First-principles data

Calculations on [Cu(OH)4]²⁻(aq) (square planar, doublet) with B3LYP-D4/C-PCM with no outer waters yield a Cu–O(hydroxo) bond length of 1.973 Å.